{"formula": "clean Ru(0001)", "case": "reaction HfCp2Me2 → C12H15Hf* + H* (by C-H scission; HfCp2Me2 = bis(cyclopentadienyl)dimethylhafnium) at a full inhibitor layer of bis(dimethylamino)dimethylsilane (bound by SiMe2(NMe2)2 → SiC6H17N2* + ½ H2; 1.9 per nm²), 1.57 nm² cell", "xc": "r2SCAN+rVV10", "remark": "an unconfirmed saddle; the inhibitors move aside, over an unknown barrier", "transition-state Bader charge of the reacting Ru atom [e]": 0.08, "transition-state Bader charge of the reacting C atom [e]": -0.29, "transition-state Bader charge of the reacting H atom [e]": -0.04}
{"formula": "disordered RuO2 adlayer on Ru(0001) with surface OH coverage of 3.8 per nm² (model of native RuOx on Ru)", "case": "reaction Ru(chd)(CO)3 → C9H7O3Ru* + H* (by C-H scission; Ru(chd)(CO)3 = tricarbonyl(1,3-cyclohexadiene)ruthenium), 1.57 nm² cell", "xc": "r2SCAN+rVV10", "remark": "one patch of a glass that a learned potential made", "transition-state Bader charge of the reacting Ru atom [e]": 1.30, "transition-state Bader charge of the reacting O atom [e]": -1.05, "transition-state Bader charge of the reacting C atom [e]": -0.10, "transition-state Bader charge of the reacting H atom [e]": 0.38}
{"formula": "clean Cu(111)", "case": "reaction Ru(tmm)(CO)3 → Ru(tmm)(CO)2* + CO* (Ru(tmm)(CO)3 = tricarbonyl(trimethylenemethane)ruthenium) at a full inhibitor layer of 1-hexene (bound by BuCHCH2 → C6H11* + ½ H2; 2.7 per nm²), 1.48 nm² cell", "xc": "r2SCAN+rVV10", "remark": "the inhibitors move aside, over an unknown barrier", "transition-state Bader charge of the reacting Ru atom [e]": 0.68, "transition-state Bader charge of the reacting C atom [e]": 0.69}